Computed values

TaNbW8Mo2 (space group Cm)
functional: DFT-HSE06
density of states within about 0.4 eV of the Fermi energy: 0.338 states/eV per atom

Sn₃Si₂C (space group Cm)
functional: DFT-PBEsol
density of states within about 0.4 eV of the Fermi energy: 0.118 states/eV per atom
highest phonon frequency at q = 0 for the cell used in the calculation: 781.8 cm^-1

Ni₂IrNb₂Ta (space group I4/mmm)
functional: DFT-r2SCAN
density of states within about 0.4 eV of the Fermi energy: 0.895 states/eV per atom
highest phonon frequency at q = 0 for the cell used in the calculation: 244.9 cm^-1
excess enthalpy over a mechanical mixture of P4/mmm Nb₃IrNi₂ and P4/mmm Ta₃IrNi₂: -1.825 meV/atom

AlCr₂B₂ MAB phase
functional: DFT-r2SCAN
density of states within about 0.4 eV of the Fermi energy: 0.567 states/eV per atom